| Formula | Space group | Case | Functional | Remark | Result | expt. |
|---|---|---|---|---|---|---|
| tungsten telluride | - | 2D form | LDA | - | calculated max. energy gap near E_F 1.108 eV; calculated highest occupied to lowest unoccupied eigenvalue gap 1.108 eV | - |
| GaAlBN3 | Cmc21 | - | HSE06 | - | calculated max. energy gap near E_F 5.002 eV; calculated highest occupied to lowest unoccupied eigenvalue gap 5.002 eV | - |
| potassium uranate | I4/mmm | point defect Pu_U, substitution level 1/5 | r2SCAN0 | doubtful | calculated max. energy gap near E_F 3.987 eV | - |
| Mg2Sc3GaO8 | Cm | point defect N_O (site 5 of 8), substitution level 1/16 | HSE06 | doubtful | calculated max. energy gap near E_F 2.413 eV | - |
| ScTl2InBr6 | R3 | - | SOGGA11 | - | calculated max. energy gap near E_F 2.236 eV; calculated highest occupied to lowest unoccupied eigenvalue gap 2.236 eV | - |
| InVO4 | Cmcm | - | GW (G0W0@r2SCAN) | - | calculated max. energy gap near E_F 5.524 eV; calculated highest occupied to lowest unoccupied eigenvalue gap 5.524 eV | - |
| Cd2OS | Cm | - | r²SCAN | - | calculated max. energy gap near E_F 0.558 eV; calculated highest occupied to lowest unoccupied eigenvalue gap 0.558 eV | - |
| SrAsH | P21/m | point defect V_Sr^0, calculated in a cell of 48 atoms | HSE06 | - | calculated max. energy gap near E_F 1.366 eV; calculated highest occupied to lowest unoccupied eigenvalue gap 0.000 eV | - |
| Al3BP2As2 | R3m | - | HSE06 | - | calculated max. energy gap near E_F 1.452 eV; calculated highest occupied to lowest unoccupied eigenvalue gap 1.452 eV | - |
| Ba2LaTaO6 | C2/m | point defect S_O (4-fold site), with 4.17% sulfur | MN15 | - | calculated max. energy gap near E_F 5.833 eV; calculated highest occupied to lowest unoccupied eigenvalue gap 5.833 eV | - |
| MgCd4ZnS6 | Pm | - | HSE06 | - | calculated max. energy gap near E_F 2.492 eV; calculated highest occupied to lowest unoccupied eigenvalue gap 2.492 eV | - |
| orthorhombic zinc silicon nitride | Pna21 | point defect Pd_Si, substitution level 1/8 | HSE06 | - | calculated max. energy gap near E_F 1.668 eV; calculated highest occupied to lowest unoccupied eigenvalue gap 1.380 eV; net spin magnetic moment per cell 2 μ_B; highest spin magnetic moment among all atomic sites 0.691 μ_B | - |
| SrTa2V2O11 | Cm | - | SOGGA | - | calculated max. energy gap near E_F 2.738 eV; calculated highest occupied to lowest unoccupied eigenvalue gap 2.738 eV | - |
| rhombohedral BTO | - | point defect Cr_Ti, with 7.14% chromium | HSE06 | doubtful: the cell's symmetry or starting geometry may have kept it from a lower structure | calculated max. energy gap near E_F 2.490 eV; calculated highest occupied to lowest unoccupied eigenvalue gap 2.490 eV | BaTiO3 (P4mm): band gap = 3.3 eV (n-type) |
| Mg4HfSnO8 | F-43m | - | HSE06 | - | calculated max. energy gap near E_F 4.393 eV; calculated highest occupied to lowest unoccupied eigenvalue gap 4.393 eV | - |
| Mg3WN3 | Cmcm | O substituting for N (site 1 of 2), 16.7% O | HSE06 | - | calculated max. energy gap near E_F 0.717 eV; calculated highest occupied to lowest unoccupied eigenvalue gap 0.000 eV | - |
| RbAgO2 | Pmmm | - | TASK | - | calculated max. energy gap near E_F 1.222 eV; calculated highest occupied to lowest unoccupied eigenvalue gap 1.222 eV | - |
| ordered In0.25Ga0.75Se0.875S0.125 | - | 2D form | HISS+SOC | - | calculated max. energy gap near E_F 2.956 eV; calculated highest occupied to lowest unoccupied eigenvalue gap 2.956 eV | - |
| Bi2InS4Cl | C2/m | Si substituting for Bi, 1 in 6 | RS-DDH | - | calculated max. energy gap near E_F 1.445 eV; calculated highest occupied to lowest unoccupied eigenvalue gap 1.445 eV; net spin magnetic moment per cell 1 μ_B; highest spin magnetic moment among all atomic sites 0.272 μ_B | - |
| MgCd3Hg2Te6 | P3m1 | - | r²SCAN | - | calculated max. energy gap near E_F 0.478 eV; calculated highest occupied to lowest unoccupied eigenvalue gap 0.478 eV | - |
| CsK2Au3Sb2 | R-3m | Na substituting for Cs, 1 in 4 | DD-r2SCANH | - | calculated max. energy gap near E_F 1.667 eV; calculated highest occupied to lowest unoccupied eigenvalue gap 1.667 eV | - |
| SnPS3 | - | point defect Tl_Sn in a sheet, with 16.7% thallium | SCAN | - | calculated max. energy gap near E_F 1.685 eV; calculated highest occupied to lowest unoccupied eigenvalue gap 0.000 eV | - |
| CsFeS2O8 | P-3 | point defect V_S^0, calculated in a cell of 36 atoms | LDA | not the ground state; doubtful | calculated max. energy gap near E_F 0.557 eV | - |
| Zn7S4Se3 | R3m | point defect P_Se (site 1 of 3), substitution level 1/9 | r2SCAN+rVV10 | - | calculated max. energy gap near E_F 1.861 eV; calculated highest occupied to lowest unoccupied eigenvalue gap 0.000 eV | - |
| GaAl5P2As4 | P3m1 | - | HISS | - | calculated max. energy gap near E_F 2.262 eV; calculated highest occupied to lowest unoccupied eigenvalue gap 2.262 eV | - |
| Sc2Ge2Se5 | Cm | - | r2SCANh | - | calculated max. energy gap near E_F 1.568 eV; calculated highest occupied to lowest unoccupied eigenvalue gap 1.568 eV | - |
| ordered Hf0.5Zr0.5O2 | I41md | point defect Zr_Hf^0, calculated in a cell of 24 atoms | DSH | - | calculated max. energy gap near E_F 6.923 eV; calculated highest occupied to lowest unoccupied eigenvalue gap 6.923 eV | - |
| Mg7BeC16 | Immm | middle impurity pair | AM05 | - | calculated max. energy gap near E_F 2.504 eV; calculated highest occupied to lowest unoccupied eigenvalue gap 2.504 eV | - |
| BaP3 | C2/m | point defect Sb_P (3-fold site), substitution level 1/24 | DD-r2SCANH | - | calculated max. energy gap near E_F 1.297 eV; calculated highest occupied to lowest unoccupied eigenvalue gap 1.297 eV | - |
| InGaZnO4 | R3m | Lu substituting for In, 1 in 4 | HSE06 | - | calculated max. energy gap near E_F 3.260 eV; calculated highest occupied to lowest unoccupied eigenvalue gap 3.260 eV | undoped InGaZnO4 (phase not stated): band gap = 3.4 eV |
| Cd2HgZnTe4 | Pmm2 | Se substituting for Te (next to 2 Cd, 1 Hg and 1 Zn), 1 in 16 | PBE0 | - | calculated max. energy gap near E_F 1.823 eV; calculated highest occupied to lowest unoccupied eigenvalue gap 1.823 eV | - |
| LiLa2FeO6 | R-3 | - | r²SCAN | not the ground state | calculated max. energy gap near E_F 1.233 eV; calculated highest occupied to lowest unoccupied eigenvalue gap 1.233 eV | - |